Calculated properties

AlIn₂P₂N in #8 by HSE (remark: doubtful: it includes the strain energy of another functional's geometry) → E_form -0.4 eV/atom
HfSn3O8 in P2/m by GAM → E_form -1.9 eV/atom
Ba₄SbP in #63 by DFT-LDA (remark: doubtful: it includes the strain energy of another functional's geometry) → E_form -0.8 eV/atom
A15 Nb₃Si in #223 by HSE → E_form -0.4 eV/atom
CuIrSc₂ in #225 by GGA-PBEsol → E_form -0.7 eV/atom
AgCuS in P63/mmc by SCAN → E_form -0.1 eV/atom
BiLaSrS in #160 by TM → E_form -1.6 eV/atom
CsKLa2O4 in P-6m2 by r²SCAN → E_form -2.9 eV/atom